Simulation summary

tetragonal Sm2InGe2 (P4/mbm) | PBEsol, harmonic | PBEsol ⟨F⟩ of Ge: 105 N/m